DFT results

compound & space group & system & theory & remark & substitution energy E$_{sub}$ [eV] \\
\hline
trigonal Al$_{5}$GaN$_{5}$P & P3m1, trigonal & $\mathrm{Cd_{Al}}$ center (site 2 of 5), 1 in every 15 substituted & PET-MAD-S 1.6 (machine-learned potential) & - & 4.03 \\
rhombohedral Ba$_{3}$Si$_{8}$Sr & R32, rhombohedral & $\mathrm{Ge_{Si}}$ center (site 2 of 2), 1 in every 16 substituted & GGA-PBE & doubtful: it includes the strain energy of another functional's geometry & -0.15 \\
double perovskite Ba2MgWO6 & Fm-3m & Nb substituting for W, 1 in 4 & PET-OMAD-S (machine-learned potential) & - & -0.54 \\
tetragonal BaGa$_{2}$ & P4/nmm, tetragonal & $\mathrm{Sn_{Ga}}$ center (site 2 of 2), 1 in every 16 substituted & GGA-PBE & doubtful: it includes the strain energy of another functional's geometry & -0.13 \\
tetragonal CTe$_{2}$Ti$_{2}$ & I4/mmm, tetragonal & $\mathrm{Sb_{Te}}$ center, 1 in every 10 substituted & rVV10 & - & 0.80 \\
trigonal HfSSe$_{3}$Sn & P3m1, trigonal & $\mathrm{Sb_{Se}}$ center (site 1 of 3), 1 in every 12 substituted & PBE+D3(BJ) & - & 2.38 \\
trigonal Ge$_{11}$Sn & P3m1, trigonal & $\mathrm{Bi_{Ge}}$ center (site 10 of 11), 1 in every 44 substituted & r²SCAN & doubtful: it includes the strain energy of another functional's geometry & 0.99 \\
orthorhombic AlB$_{2}$P$_{3}$ & Cmc2$_{1}$, orthorhombic & $\mathrm{Ge_{Al}}$ center, 1 in every 12 substituted & PET-OMat-S (machine-learned potential) & - & 1.15 \\
tetragonal cesium superoxide & - & $\mathrm{Rb_{Cs}}$ center, 1 in every 8 substituted & DFT-LDA & doubtful: it includes the strain energy of another functional's geometry & 0.11 \\
tetragonal S$_{4}$SiSn & P-4m2, tetragonal & $\mathrm{As_{S}}$ center (next to 2 Si), 1 in every 16 substituted & rVV10 & doubtful & 1.56 \\
cubic Cu$_{4}$N$_{4}$Sn & P-43m, cubic & $\mathrm{C_{N}}$ center, 1 in every 16 substituted & GGA-PBE & - & 1.08 \\
trigonal Cd$_{2}$SeTe & P3m1, trigonal & $\mathrm{Sb_{Te}}$ center, 1 in every 9 substituted & PET-OMat-S (machine-learned potential) & - & 1.42 \\
delafossite CuAlO2 & R-3m & Mn substituting for Cu, 1 in 7 & GGA-PBEsol & - & 0.37 \\
MgNb2O6 & P-421m & Ir substituting for Nb (site 1 of 2), 1 in 8 & revPBE & doubtful: it includes the strain energy of another functional's geometry & 7.62 \\
orthorhombic Al$_{4}$As$_{3}$P & Amm2, orthorhombic & $\mathrm{Hg_{Al}}$ center (next to 2 As and 2 P), 1 in every 32 substituted & r²SCAN & - & 2.43 \\
hexagonal MoSeTe & P-6m2, hexagonal & $\mathrm{Bi_{Mo}}$ center (next to 6 Te), 1 in every 8 substituted & PBE+D3(BJ) & - & 3.93 \\
Mg2CdO3 & P-3m1 & N substituting for O (next to 3 Cd and 3 Mg), 1 in 12 & GGA-PBE & - & 5.09 \\
Mg5ZnO6 & C2/m & Al substituting for Mg (site 3 of 3), 1 in 10 & PET-OMAD-S+D3(BJ) (machine-learned potential) & - & 1.80 \\
ScAlO3 & R32 & Si substituting for Al, 1 in 8 & SevenNet-0 (machine-learned potential) & - & 1.90 \\
YScTa2O8 & P2 & F substituting for O (next to 1 Ta), 1 in 16 & SevenNet-0 (machine-learned potential) & - & 0.51 \\
hexagonal GaInTe$_{2}$ & P-6m2, hexagonal & $\mathrm{Hg_{In}}$ center, 1 in every 8 substituted & MACE-MPA-0+D3(BJ) (machine-learned potential) & - & 0.58 \\
cubic LaPtSb & F-43m, cubic & $\mathrm{Sn_{Sb}}$ center, 1 in every 8 substituted & GGA-PBE & - & 0.65 \\
rhombohedral C$_{3}$HfNZr$_{3}$ & R3m, rhombohedral & $\mathrm{W_{Hf}}$ center, 1 in every 4 substituted & GGA-PBEsol & - & 2.98 \\
NaTl-type LiZn & Fd-3m & Ga substituting for Zn, 1 in 16 & PET-MAD-S 1.6 (machine-learned potential) & - & -0.44 \\